## first-order saddle point on the gas-phase potential energy surface for HCl + SiF(OSiH₃)₃ → HF + SiCl(OSiH₃)₃, singlet path; second reactant: a molecular model of a fluoride; surface modeled: silica
ωB97X-D3(BJ) results
imaginary frequency magnitude: 262 cm⁻¹
Hirshfeld charge of the first reactant fragment: 0.01 e

## amorphous SiO₂ with a surface OH density of 4.1 nm⁻², band of the bend of CH bonded to two C and Hf (the 4th highest in wavenumber of 5 such; 2 modes per cell) at the reacting site before the step O-H* + O-Hf(C5H5)(NMe2)2* → (O)2Hf(C5H5)(NMe2)* + HNMe2 (earlier: HfCp(NMe2)3 binds at O-H and loses NMe2 as HNMe2), lateral cell size 1.5 nm²
rev-vdW-DF2 results
remark: not checked against measurements; one small patch, and a learned potential made the glass
infrared intensity I_⊥ (per cell, field perpendicular to the surface plane): 0.1 km/mol